Computed values

Task: estimate the r2SCAN meta-GGA result for CaZn2SiH2 in P-3m1.
Answer: crystal density 3.74 g/cm³, formation energy ΔE_cp relative to the most competing phases 85 meV/atom, cohesion energy 2.67 eV per atom and Fermi-level density of states 0.09 per eV per atom

Task: estimate the r2SCAN meta-GGA result for SrLaTcH6 in P3m1.
Answer: V/N 11.4 Å^3/atom

Q: What does r2SCAN meta-GGA give for Ca4Rh6TlP6 in Im-3m?
A: The magnetization M is 0.00 μB/atom.

Task: estimate the G0W0 with spin-orbit coupling result for spinel magnesium thioindate.
Answer: calculated band gap 3.17 eV

Task: estimate the r2SCAN+rVV10 result for MgNbC2O5 in C2/m.
Answer: lowest optical phonon frequency 22 1/cm, highest zone-centre phonon wavenumber with the longitudinal-optical (LO) correction 1854 1/cm, summed width of the hyperbolic frequency windows 739 1/cm and frequency of the softest polar mode 70 1/cm

Task: estimate the r2SCAN meta-GGA result for BaGaSbO in Pmn21 (no spin).
Answer: V/N 26.1 Å^3/atom

Q: What does HSE06 hybrid DFT give for Fr4CdP2 in P63/mmc?
A: The calculated lowest direct bandgap is 0.98 eV.

Task: estimate the r2SCAN+rVV10, from the optical spectrum result for Ti3TaC2N2 in R-3m.
Answer: free-carrier plasma frequency ω_p 6.71 eV

Task: estimate the r2SCAN with spin-orbit coupling result for TlSnF3 in R3m.
Answer: α_R (VBM, r2SCAN) 0.11 eV Å and valence-band-edge valley splitting calculated with r²SCAN 0.000 meV

Q: What does r2SCAN meta-GGA give for ZrGe2O6 in C2?
A: The crystal density is 3.76 g/cm³, the formation energy ΔE_cp relative to the most competing phases is 162 meV/atom and the cohesion energy is 5.70 eV per atom.

Task: estimate the r2SCAN meta-GGA result for Lu2PdZn in Fm-3m.
Answer: average 700–1350 nm optical absorption per particle volume for a small spherical nanoparticle in water 5.6 μm² per μm³ and average 400–700 nm optical absorption per particle volume for a small spherical nanoparticle in water 32.9 μm² per μm³

Task: estimate the r2SCAN+rVV10 result for TlLa2CuSe4 in Cmcm.
Answer: V/N 28.3 Å^3/atom